When a (110)-cut slab of Hf2ZnIn (around 8 angstroms thick, outermost indium swapped out for aluminum) is calculated with GGA-PBEsol, the vacuum work function is 3.90 eV. We ran GGA-PBEsol on the (100) surface plane of Sc4CNO2 (#139) (t_film = 9.0 Å) and found that its vacuum work function is 2.57 eV. We ran optB88-vdW on the (11-20) surface of TiVN (P3m1) (7.2 Å film) and found that its vacuum work function is 3.01 eV. We ran LDA on the (100) surface plane of Y3PSb2 (#139) (t_film = 10.5 Å) and found that its vacuum work function is 4.14 eV. We ran HISS on a 2D form of IrCo3Te8 (#12) (2-layer stack) and found that its vacuum work function is 5.55 eV. When the (11-20) surface plane of PdPt2NiGe2 (#156) (t_film = 8.0 Å) is calculated with r²SCAN, the vacuum work function is 4.88 eV. We ran r²SCAN on the (110) surface of Li2CaGe (Fm-3m) (6.9 Å film) and found that its vacuum work function is 3.39 eV. When the (110) surface plane of AgSn4Se5 (#87) (t_film = 13.0 Å) is calculated with BLYP, the vacuum work function is 4.24 eV. We ran PBEsol+D3(BJ) on the (010) surface plane of SrCaAg3 (#63) (t_film = 13.9 Å) and found that its vacuum work function is 2.88 eV. We ran LDA on the (010) surface of Au3InAl (P21/m) (6.4 Å film) and found that its vacuum work function is 4.66 eV. When the (100) surface plane of Ti4CO5 (#12) (t_film = 12.2 Å) is calculated with HSE, the vacuum work function is 3.10 eV. We ran r²SCAN on the (111) surface plane of cubic Pu3Ga (t_film = 7.7 Å) (remark: not the ground state) and found that its vacuum work function is 3.09 eV. When the (100) surface plane of LaCu2InGe (#129) (t_film = 8.5 Å) is calculated with GGA-PBEsol, the vacuum work function is 3.98 eV. We ran HSE on the (110) surface plane of LaYInGa (#216) (t_film = 5.3 Å) and found that its vacuum work function is 3.13 eV. We ran GGA-PBEsol on the (110) surface of In5S7 (C2/m) (3.6 Å film) and found that its vacuum work function is 4.96 eV. When the (010) surface plane of PtNi3Si4 (#11) (t_film = 5.1 Å) is calculated with HSE, the vacuum work function is 4.63 eV. We ran BEEF-vdW on the (10-11) surface plane of Fe2Co3 (#166) (t_film = 4.2 Å) (remark: not the ground state) and found that its vacuum work function is 4.67 eV. When a sheet of HfMoSn2Se8 (C2/m) (1 layer) is calculated with GGA-PBEsol (remark: not the ground state; doubtful), the vacuum work function is 5.77 eV. We ran r²SCAN on a (10-11) film of LaZn2As2 (about 10 Å thick (on the ordered crystal's own axes)) and found that its vacuum work function is 3.24 eV. When the (110) surface plane of MoRu3Al2 (#123) (t_film = 8.4 Å) is calculated with LDA, the vacuum work function is 4.76 eV. When the (010) surface plane of Sc5As4Se (#71) (t_film = 8.1 Å) is calculated with BEEF-vdW, the vacuum work function is 3.94 eV. We ran GGA-PBEsol on the (100) surface of Mg6RhAg (I4/mmm) (11.4 Å film) and found that its vacuum work function is 3.95 eV. We ran HSE on the (10-10) surface plane of Sc3Ru2IrAl3 (#189) (t_film = 17.6 Å) and found that its vacuum work function is 3.35 eV. We ran HSE03 on the (100) surface plane of zirconium monosulfide (#129) (t_film = 12.5 Å) and found that its vacuum work function is 3.20 eV.